crystal, system, functional, remark, result
dissociation of SiH2OCH(CH2N(CH3)2)(CH3)* into SiHOCH(CH2N(CH3)2)(CH3)* and H* on Ni-terminated δ-Ni2Si(100) (cell axes b < a < c), -, r²SCAN+rVV10//rev-vdW-DF2, the same calculation in rev-vdW-DF2 missed its lab check; the top lies below the separated reactants or products, activation barrier from the adsorbed reactant 0.32 eV
a free-standing (010) film of 6 cation layers cut from monoclinic (P21/c) HfO2, "2×1 cell, bare", HSE06 on r²SCAN+rVV10 geometries, not checked against measurements, surface energy (mean of both faces) 1.4 J/m²; energy relative to the bulk monoclinic (P21/c) phase 390.9 meV per cation; magnitude of the difference between its faces' vacuum levels 0.00 eV
Ru(0001)-(2×2) with 0.25 ML of O in hcp sites, "C atom (bonded to 3 H and N; C-N 1.42 Å; one of 2 alike) of intact adsorbed ZrCp(NMe2)3, surface coverage 0.99 nm⁻²", r²SCAN+rVV10, -, shortest bond length C-H 1.09 Å; longest bond length C-H 1.16 Å; height above the adsorbate-free surface's top heavy atom 1.6 Å
a-In–Ga–Zn–O with cation ratio In:Ga:Zn = 1:1:2, "O atom (bonded to 1 In, 2 Ga and 1 Zn; 3.14 Å from the defect) at an O vacancy holding one H (charge -1; as H on metal; the missing O was bonded to 1 In and 2 Zn; nearest metals Zn at 1.6 Å, Zn at 1.9 Å, In at 2.0 Å, Zn at 3.0 Å and Zn at 3.1 Å)", HSE06 on r²SCAN geometries, "such values missed their lab check; a learned potential made the glass; it may ionize in a larger cell; metals trap two of the electrons, and in HSE06 such forms are almost never as stable as charge +1", quadrupole coupling C_Q of ¹⁷O 3.37 MHz
gas-phase reaction InCl2(NEtMe) → InCl(NEtMe) + Cl, -, ωB97M(2)//PBE0-D3(BJ), not checked against measurements, bond dissociation enthalpy at 298 K 372.4 kJ/mol
reaction 11/2 [Al(N(CH3)2)3]2(g) + RuF5(g) → RuAl6(s) + 5 Al(N(CH3)2)2F(g) + 23/2 HN(CH3)2(g) + 23/2 CH3NCH2(g), -, ωB97M-V with measured sublimation enthalpies and rev-vdW-DF2's formation energy of the solid, this method missed its lab check, reaction enthalpy at 298 K 16.94 eV
hydrolysis of the Si–N bond in the silicon nitride cluster model Si(NH2)2F-NHSiH3 by water in aqueous solution, "1 further explicit water, in pure water, associative path", ωB97M-V/C-PCM//B3LYP-D4, this method missed its lab check, Gibbs energy of the product complex relative to the separated reactants (25 °C) -53.4 kJ/mol
O atom elimination from HfO2 upon gas-phase electron capture to leave the HfO⁻ anion, -, r²SCAN-D4//ωB97X-D3(BJ), not checked against measurements, thermochemical threshold energy at 0 K 5.02 eV